First-principles data

At the r²SCAN level, the Ba$_2$YbCu$_3$O$_7$(011) surface (Pmmm) (Ba termination above Cu) shows an E$_{vac}$ − E$_F$ of 2.85 eV.
At the r²SCAN level, the (100) surface of ZrRhSi (Pnma) (ending in Zr over Rh) shows an E$_{vac}$ − E$_F$ of 2.67 eV.
According to r²SCAN, the Sc$_4$AgGaAl$_2$(0001) surface (R$\bar{3}$m) (Sc termination above Al) has an E$_{vac}$ − E$_F$ of 2.75 eV.
According to r²SCAN, the HfFeGe(0001) surface (P$\bar{6}$2m) (Fe$_3$Ge$_2$ termination above Hf$_3$Ge) has an E$_{vac}$ − E$_F$ of 4.37 eV.
At the r²SCAN level, the Ti$_6$Ni$_7$Al$_{16}$(111) surface (Fm$\bar{3}$m) (3 Ti termination above 3 Al) shows an E$_{vac}$ − E$_F$ of 4.31 eV.
According to r²SCAN, the shandite-type Co$_3$Sn$_2$S$_2$(10$\bar{1}$1) surface (CoSn termination above S) has an E$_{vac}$ − E$_F$ of 4.28 eV.
At the r²SCAN level, the thallium nickelate(010) surface (Pnma) (TlO termination above O) shows an E$_{vac}$ − E$_F$ of 4.49 eV.
At the r²SCAN level, the (0001) surface of Zr3RhPd2Al3 (P-62m) (ending in Zr3Rh over Pd2Al3) shows an E$_{vac}$ − E$_F$ of 3.62 eV.
At the r²SCAN level, the (201) surface of Mo3B2 (P4/mbm) (ending in B over Mo) shows an E$_{vac}$ − E$_F$ of 4.69 eV.
According to r2SCAN+rVV10, the Ba$_3$AlO(111) surface (Pm$\bar{3}$m) (Ba$_3$Al termination above O) has an E$_{vac}$ − E$_F$ of 2.89 eV.
At the r²SCAN level, the LaPt$_2$Sn$_2$(001) surface (P2$_1$/m) (a half layer of La termination above Sn) shows an E$_{vac}$ − E$_F$ of 2.71 eV.
According to r²SCAN, the NiPd$_3$(100) surface (P4/mmm) (2 Pd termination above NiPd) has an E$_{vac}$ − E$_F$ of 4.59 eV.